First-principles data

protonolysis reaction AlCl3(g) + HBr(g) → AlBrCl2(g) + HCl(g) / ωB97X-D3(BJ) / d(Al-Cl) for the reacting bond of reactant 1 2.07 Å / Mayer bond order of the reacting Al-Cl bond in the first reactant 1.27 / Al partial charge in the first reactant (Hirshfeld scheme) 0.54 e / reacting H-Br bond distance in reactant 2 1.42 Å / Mayer bond order of the reacting H-Br bond in the second reactant 0.99
gas-phase Nb(CH3)2Cl3···Al(CH3)3 adduct formed prior to ligand exchange to Nb(CH3)3Cl2 and Al(CH3)2Cl, S = 0 / ωB97X-D3(BJ) / d(Al–Cl) for the bond formed by the reaction 2.60 Å / Mayer bond order of the new Al–Cl bond made by the reaction 0.26
intermediate of the Al(OH)2(H2O)-OAl(OH)2(H2O) + Cl⁻ reaction (Al–O cleavage, aqueous, Al2O3 cluster model), 3 further explicit waters, etchant at 1 mol/L, a path on which the metal first binds the new group; at this point: with the bond whole and a new group other than water on the metal / B3LYP-D4/C-PCM / length of the new Al-Cl bond 2.440 Å / angle between the newly bound group and the leaving group at the reaction center 86 deg
ligand-exchange pathway from Al(CH3)2Cl + SnCl4 to Al(CH3)Cl2 + Sn(CH3)Cl3 in the gas phase / ωB97X-D3(BJ) / new Al–Cl bond length in the first product 2.09 Å / Mayer bond order (MBO) of the newly formed Al–Cl bond in the first product 1.21 / Hirshfeld stockholder charge on the first product's aluminum atom 0.56 e / r_Sn–C (new bond in product 2) 2.10 Å / Mayer bond order (MBO) of the newly formed Sn–C bond in the second product 1.08 / Sn Hirshfeld charge (product 2) 0.56 e